According to DFT (PBEsol), Cr migration along the Σ9 (221)[1-10] symmetrical tilt grain boundary in fcc Au (remark: the same calculation in r2SCAN missed its lab check) has a migration barrier of the pair of substitutional Cr and a vacancy on Au sites (along [1-10]) of 0.58 eV and a migration barrier of the pair of substitutional Cr and a vacancy on Au sites (along [11-4]) of 0.58 eV.